* cubic silver (Ag) (Fm3̄m, #225), Ir solute: RPBE on r2SCAN geometries (remark: the same calculation in r2SCAN missed its lab check on differences between solutes) equilibrium activation energy of diffusion by vacancies, from its most stable site 2.02 eV
* cubic tungsten (W) (Pm3̄n, #223), Si solute: optB86b-vdW on r2SCAN geometries (remark: the same calculation in r2SCAN missed its lab check on differences between solutes) equilibrium activation energy of diffusion by vacancies, from its most stable site 5.85 eV